Computed values

HfZrN₂ [Pmmn, orthorhombic]
functional: DFT (PBEsol)
calculated band gap: 0.00 eV

LaAg₃Al₂ [P6/mmm, hexagonal], substitutional indium on the aluminum site (In_Al), 1 of 12 replaced
functional: r²SCAN+D3(BJ)
density of states within about 0.4 eV of the Fermi level: 0.528 states/eV per atom